{"compound": "rearranged form of fluorinated β-Ga2O3(010), with terminal F and bridging F", "system": "recoil ejection of F from the surface, kick along the outward normal to the F atom, which has 2 F-Ga bonds to the surface and lies 0.31 Å below the highest atom, 1.37 nm² cell at 0 K", "method": "r²SCAN+rVV10 on r²SCAN geometries", "remark": "not checked against measurements", "energy to remove a neutral F atom to infinity without relaxation [eV]": 6.42}
{"compound": "bare GaN (10-10) substrate", "system": "C atom (bonded to H and 2 C, and to N of the surface) of intact adsorbed RuCp2, coverage 1.01 per nm²", "method": "r²SCAN on r²SCAN+rVV10 geometries", "remark": "partly dissociated, with a bond stretched by over 18%", "net Bader charge of the carbon atom in the ground state [e]": 0.34, "Bader charge of C with the core hole (hole charge included) [e]": -0.74, "adsorbate Bader electron gain in the core-hole state (overstates charge transfer)": 0.65}
{"compound": "O migration at Ru(10-11) (toward the bulk)", "system": "1.5 O atoms/nm², from its most stable site up to 2.15 Å deep to that 2.15 to 4.3 Å deep", "method": "rev-vdW-DF2 + harmonic transition-state theory", "remark": "this method missed its lab check", "common logarithm of the first-order rate constant (s⁻¹) at 200 °C": -11.1, "common logarithm of the first-order rate constant (s⁻¹) at 300 °C": -6.9, "common logarithm of the first-order rate constant (s⁻¹) at 400 °C": -3.9}
{"compound": "hydroxylated bixbyite Y2O3(111), with 3.1 bridging OH per nm²", "system": "reaction O-H* + ZnEt2 → O-ZnEt* + C2H6 (first ligand exchange), 1.94 nm² cell", "method": "ωB97M-V//r²SCAN+rVV10", "remark": "r2SCAN+rVV10 missed its lab check on barriers", "activation barrier from the adsorbed state [eV]": 1.25, "TS energy vs. separated reactants [eV]": -0.19, "reverse barrier from the adsorbed products [eV]": 1.25, "max(E_j − E_i) over all states i and later states j of the reaction path, including the desorbed state [eV]": 1.25}
{"compound": "gaseous NiF(iPr-amd)⁺", "system": "quartet, cation of: (N,N'-diisopropylacetamidinato)fluoronickel", "method": "ωB97X-D3(BJ)", "remark": "a ground state's spin is unsure", "Hirshfeld partial charge on nickel [e]": 0.51, "Hirshfeld partial charge on fluorine [e]": -0.29, "Hirshfeld charge on the N,N'-diisopropylacetamidinato ligand [e]": 0.78, "Hirshfeld N_α − N_β for the Ni atom": 1.71, "Hirshfeld N_α − N_β for the F atom": 0.17, "Hirshfeld spin population on the N,N'-diisopropylacetamidinato ligand": 1.12}
{"compound": "atomic F adsorbed on Al/Cu-terminated η2-CuAl(001) (axes b < c < a)", "method": "rev-vdW-DF2", "d(F_ads–Al_surf), shortest [angstrom]": 1.69}
{"compound": "first transition state in the aqueous cleavage of the W-N bond of WO2(OH)-NHWO2OH (a cluster model of the oxidised surface of a nitride of W) by HO2⁻ (keeping its O-O bond)", "system": "3 further explicit waters, etchant at 1 mol/L, a path on which the metal first binds the new group; at this point: W-O forms", "method": "B3LYP-D4/C-PCM", "length of the W–N bond to the leaving group [angstrom]": 2.045, "unsigned wavenumber of the imaginary mode [cm-1]": 59, "forming W–O bond distance [angstrom]": 2.977, "∠(incoming group···central atom–leaving group) [°]": 70}
{"compound": "a-InGaZnO (In:Ga:Zn = 2:3:1)", "system": "Ga atom (bonded to 4 O; 2.95 Å from the defect) at an O vacancy (charge +2; the missing O was bonded to 1 In and 2 Ga; nearest metals In at 1.9 Å, Ga at 2.5 Å, Ga at 2.6 Å, Ga at 3.0 Å and Ga at 3.3 Å)", "method": "DFT-r2SCAN", "remark": "not checked against measurements; a learned potential made the glass; without the cell's charged background, about 0.2 eV higher per unit of positive charge; with the core hole its sign may differ", "initial-state Ga 1s binding energy relative to the average for gallium in the defect-free film [eV]": -0.12, "Ga 1s binding energy shift without final-state effects, relative to the same atom in the absence of the defect [eV]": -0.17}
{"compound": "HfZrO4", "space_group": "Pc", "system": "Si-vacancy pair (Si_Hf–V_O), polar orthorhombic phase, Hf and Zr in alternate (001) planes, charge -1, spin 1/2, on the O site with 2 Hf and 1 Zr at a mean 2.11 Å, about C1 symmetry, nucleus: O with 2 Zr at 2.05 to 2.13 Å and 1 Hf at 2.09 Å, 3.04 Å from the atom with the most spin", "method": "DFT-HSE06", "local p-channel spin population (PAW-sphere projection) [electrons]": 0.004}
{"compound": "lone Ag adatom on stepped Au(111) at the B step (triangular microfacet)", "method": "transition-state theory on r²SCAN+rVV10", "remark": "this method missed its lab check on barriers; only a scale, as the barrier is under 3 kT", "k_terrace per path for hopping (T = 100 °C) [s⁻¹]": 1.2e+11, "k_terrace per path for hopping (T = 250 °C) [s⁻¹]": 2.3e+11, "k_terrace per path for hopping (T = 400 °C) [s⁻¹]": 3.4e+11}
{"compound": "a-In-Ga-O (cation ratio In:Ga = 2:1)", "system": "In atom (bonded to 6 O at 2.13 to 2.25 Å) (the lower in coupling of 2 such), defect-free, quenched sample 4", "method": "HSE06 on r²SCAN geometries", "remark": "such values missed their lab check, which had only other elements; a learned potential made the glass", "indium-115 quadrupolar coupling C_Q [MHz]": -73}
{"compound": "bare TiN (100) substrate", "system": "Br atom (bonded to Ti of the surface) of reacted SiBr4 (split into Br3Si (on Ti) and Br (on Ti)), coverage 0.86 per nm²", "method": "RPBE ΔSCF on r²SCAN+rVV10 geometries", "remark": "not checked against measurements; other products may be lower", "BE(Br 3d5/2) + Φ(adsorbate-free surface) − BE(Br 3d5/2, Br bonded to Si in SiBr4 gas) [eV]": -5.46}
{"compound": "aminated monoclinic HfO2(001), with 3.8 bridging NH2 and 3.8 bridging OH per nm²", "system": "C atom (bonded to O and 2 C, and to N of the surface) of intact adsorbed hexafluoroacetylacetone (enol), coverage 0.95 per nm²", "method": "PBEsol ΔSCF on r²SCAN+rVV10 geometries", "remark": "not checked against measurements; the surface is metastable, as it has a lower form; at best metastable, as a reacted form is lower; a bond of the surface opens", "ΔE_B(C 1s) vs. C bonded to O and 2 C in Hhfac(g) (heavy-neighbor distances 1.23, 1.43 and 1.54 Å) [eV]": -2.03}
{"compound": "zinc-blende GaAs", "system": "B-vacancy pair (B_Ga–V_As), charge +1, Cs symmetry, local vibrational mode: the highest of 3", "method": "DFT-r2SCAN", "harmonic vibrational frequency shift on substituting ¹⁰B for the defect's ¹¹B [cm-1]": 27.7}
{"compound": "reaction of Ni(tmeda)Cl2 with F in the gas phase to form Ni(CH3N(CH3)CH2CHN(CH3)CH3)Cl2 + HF", "system": "tmeda: tetramethylethylenediamine", "method": "PW6B95-D3(BJ)//ωB97X-D3(BJ)", "remark": "the same calculation in ωB97M-V missed its lab check on activation energies; spin-contaminated; part of the path wasn't followed, so the barrier may be higher", "ΔH‡(298 K) relative to separated reactants on the doublet surface [kJ mol⁻¹]": -120.1}
{"compound": "the aqueous cleavage of the Hf-N bond of Hf(OH)3-NHHf(OH)3 (a cluster model of the oxidised surface of a nitride of Hf) by HF", "system": "3 further explicit waters, etchant at 1 mol/L, a path on which the metal first binds the new group", "method": "ωB97M-V/SMD//B3LYP-D4", "remark": "this method missed its lab check; includes the metal's uptake of water; the metal may hold too few waters; forms with a further bridge, which can be much lower, were left out", "Gibbs free energy of the intermediate (bond intact, new non-water ligand on the metal) relative to the separated reactants at 25 °C [kJ mol⁻¹]": -219.7}
{"compound": "polar Pca2₁ phase of HfO2 with 3.12 cat.% Ba and 6.25 cat.% Nb", "system": "stress-free, one quasi-random Hf29Nb2BaO64 cell, uniform polarization reversal with oxygen crossing the cation planes, through Pbcm", "method": "DFT (LDA)", "remark": "the same calculation in r2SCAN+rVV10 missed its lab check; real films switch at far lower fields", "theoretical intrinsic coercivity from the steepest slope of the polarization-reversal path, forward [MV/cm]": 18.1, "intrinsic coercive field for backward switching, from the steepest slope of the energy path [MV/cm]": 18.7}
{"compound": "clean Pt(111) surface", "system": "Cl atom (in AlCl2; bonded to Al, and to Pt of the surface) of the adsorbed product of the step AlCl3 → AlCl2* + Cl*, coverage 0.94 per nm²", "method": "r²SCAN ΔSCF on r²SCAN+rVV10 geometries", "remark": "its lab check passed, but had no case like this; the program warned about the relaxation's electronic state; the product may have lower forms", "E_B(Cl 2p3/2) (E_F = 0, calibrated to one experimental line) [eV]": 198.08}
{"compound": "zinc-blende SiGe", "space_group": "F-43m", "system": "interstitial W, an ordered alloy, charge +1, spin 1/2, about C3v symmetry, nucleus: Si with 4 Ge at 2.39 to 2.40 Å, 4.62 Å from the atom with the most spin, mean of 3 alike", "method": "PBEsol on HSE06 geometries", "remark": "sensitive to the k-mesh", "N↑ − N↓ in the atom's Voronoi cell [electrons]": 0.004}
{"compound": "Y2Si2O7 (amorphous)", "system": "reaction Si-O + NH3 → Si-NH2 + H-O of one molecule with one Si-O bond, at one 1.65 Å bond picked for a low product, with the attacked Si bonded to 4 O, and the leaving O to 1 Si and 2 Y at angles of 92° and 122° to the bond", "method": "r²SCAN on r²SCAN+rVV10 geometries", "remark": "not checked against measurements; a learned potential made the glass; other bonds change too; the search is unsure in glasses with a metal", "initial-state energy (molecule next to the bond) referenced to the free gas and the bare glass [eV]": 1.50}
{"compound": "wurtzite AlN", "space_group": "P63mc", "system": "Sc-N pair (Sc_Al–N_i), charge 0, spin 1/2, about Cs symmetry, nucleus: Sc with 6 N at 2.03 to 2.78 Å, part of the defect, 2.08 Å from the atom with the most spin", "method": "r²SCAN on HSE06 geometries", "remark": "not checked against measurements; the sign means little, as η is near 1", "eQV_zz/h at the ⁴⁵Sc nucleus [MHz]": -24.7}
{"compound": "first intermediate in the aqueous cleavage of the Si-C bond of SiH-CH2 at a corner of the cage Si4(CH2)6, whose other corners bear H (a cluster model of SiC) by acid hydrolysis with H3O⁺", "system": "3 further explicit waters, etchant at 1 mol/L, dissociative path; at this point: with the bond whole", "method": "B3LYP-D4/C-PCM", "length of the Si–C bond to the leaving group [angstrom]": 1.993}
{"compound": "intermediate of the gas-phase ligand exchange Ti(CH3)2Cp2 + AlH3 → TiH(CH3)2Cp + AlH2Cp", "system": "singlet, with both the old and the new bonds", "method": "ωB97X-D3(BJ)", "distance between the Al and C atoms that become bonded in the reaction [angstrom]": 2.13, "MBO of the Al–C bond that forms in the reaction": 0.82}
{"compound": "Zr–O bond cleavage in Zr(OH)F2-OZr(OH)3 (a cluster model of ZrO2) by HF together with H3O⁺ in aqueous solution", "system": "3 further explicit waters, etchant at 1 mol/L, its parts already together, a path on which the metal first binds the new group", "method": "ωB97M-V/SMD//B3LYP-D4", "remark": "this method missed its lab check; includes the metal's uptake of water; the metal may hold too few waters; forms with a further bridge, which can be much lower, were left out", "electronic energy of the entrance-channel complex relative to the separated-reactant asymptote [kJ mol⁻¹]": -220.6, "electronic energy ΔE of the first TS (formation of the zirconium-fluorine bond) with the isolated reactants as zero [kJ mol⁻¹]": -196.9, "electronic energy of the 1st intermediate (target bond intact, non-water ligand added to the metal) minus the sum of the electronic energies of the isolated reactants [kJ mol⁻¹]": -260.3, "electronic energy of TS2 (2 H transfers) relative to the separated reactants [kJ mol⁻¹]": -207.3, "electronic energy of IM2 (uncleaved, with a new non-water group attached to the metal) relative to the sum of the isolated reactant energies [kJ mol⁻¹]": -262.5, "ΔE_el of the Zr–O bond-breaking transition state TS3 vs. separated reactants [kJ mol⁻¹]": -211.1}
{"compound": "bilayer of α-In2Se3-type Ga2Te3 (fourfold side up) on α-In2Se3-type Ga2Te3 (fourfold side down) in AbBcA AbCcA stacking", "system": "sites lettered from the bottom, anions in capitals", "method": "optB86b-vdW", "remark": "not checked against measurements; rough, as the gap is nearly or fully closed; a layer's own planes slip at some shifts, so it may keep its form only by symmetry; a layer's own planes begin to slip between the stable stackings; sensitive to the choice of valence shells", "total energy minus that of the AbBcA BcAaB stacking [meV per unit cell]": 141.49}
{"compound": "interstitial H in amorphous In-Sn-Zn oxide (In:Sn:Zn = 3:1:2)", "system": "mean over samples", "method": "HSE06 + transition-state theory with r²SCAN prefactors", "remark": "a learned potential made the glass; the activation energy is too high, to judge by measurements on In-Ga-Zn oxides", "common logarithm of the defect's diffusion coefficient in cm² s⁻¹, charge state +1, 100 °C": -16.7, "common logarithm of the defect's diffusion coefficient in cm² s⁻¹, charge state +1, 200 °C": -13.6, "common logarithm of the defect's diffusion coefficient in cm² s⁻¹, charge state +1, 300 °C": -11.6, "common logarithm of the defect's diffusion coefficient in cm² s⁻¹, charge state +1, 400 °C": -10.1}
{"compound": "SiH2Cl on Co/Si-terminated CoSi(100) at an EtCp precoverage of 1.9 per nm²", "system": "1.56 nm² cell", "method": "rev-vdW-DF2", "remark": "this method missed its lab check on clean surfaces; the clean surface's cell may differ in width", "E_ads − E_ads(clean surface), positive if weaker [eV]": 0.12}
{"compound": "amorphous SiO2 with a surface F coverage of 4.1 nm⁻²", "system": "etch step (*O)3SiF + CH3F(g) → (*O)2SiF2 + *OCH3 (CH3F breaking the Si-O back bond), at the Si that starts bonded to F at 1.56, O at 1.61, O at 1.62 and O at 1.64 Å, whose 1.61 Å bond breaks, 1.45 nm² cell", "method": "HSE06-D3(BJ)//r²SCAN+rVV10 with a CCSD(T) cluster correction", "remark": "not checked against measurements; one patch of a glass that a learned potential made; one site of one small amorphous model; other bonds change too; the surface is metastable, as it has a lower form", "product energy relative to the separated reactants [eV]": 0.69}
{"compound": "5-atom aluminum nucleus on the clean TaC(100) surface", "system": "lowest form found, unreacted with the surface", "method": "RPBE", "remark": "the same calculation in r2SCAN+rVV10 missed its lab check; a larger cell may hold a lower, longer shape", "island binding energy per atom with respect to well-separated adatoms (> 0 if bound) [eV]": 0.33, "energy to remove one atom from the cluster as an isolated adatom [eV]": 0.32, "energy per atom relative to the bulk metal [eV]": 0.17, "average binding energy per atom of the supported cluster, free-atom reference (positive = bound) [eV]": 2.99, "E_frag (3 + 2 atoms, fragments adsorbed) [eV]": 0.30}
{"compound": "single Ru adatom on Cl-covered Cu(111) (θ_Cl = 0.25 ML)", "method": "RPBE", "remark": "the same calculation in r2SCAN+rVV10 missed its lab check on metal adatoms; the adatom is metastable, as it's lower once it enters or rearranges the surface; the added element's arrangement is assumed", "E_b of the adatom relative to the free atom (negative = bound) [eV]": -3.816}
{"compound": "clean W(110) surface", "system": "C atom (bonded to 3 H and C; one of 3 alike) of intact adsorbed (2,4-dimethylpentadienyl)(ethylcyclopentadienyl)ruthenium, coverage 0.88 per nm²", "method": "r²SCAN ΔSCF on r²SCAN+rVV10 geometries", "remark": "not checked against measurements; partly dissociated, with a bond stretched by over 18%", "core-level C 1s binding-energy shift (relative to C bonded to 3 H and C in gaseous Ru(EtCp)(dmpd), C-C 1.50 Å, after adding the adsorbate-free surface's work function) [eV]": -0.33, "initial-state part of the C 1s shift (relative to C bonded to 3 H and C in gaseous Ru(EtCp)(dmpd), C-C 1.50 Å, after adding the adsorbate-free surface's work function) [eV]": 1.61, "final-state (screening) part of the C 1s shift (relative to C bonded to 3 H and C in gaseous Ru(EtCp)(dmpd), C-C 1.50 Å, after adding the adsorbate-free surface's work function) [eV]": -1.94}
{"compound": "Ni2Al3", "space_group": "P-3m1", "system": "bound F–vacancy pair, with the vacancy on the Al site,, the lowest of the inequivalent Al sites, F next to 2 Al, one Ni atom moved from its own site to a site of Al", "method": "DFT-r2SCAN", "energy quantum of the softest of the three localised fluorine vibrations with the host held fixed [meV]": 13, "F vibrational energy ħω (middle of three modes, frozen host lattice) [meV]": 35, "highest of the three localised-mode energies of fluorine (frozen host) [meV]": 57}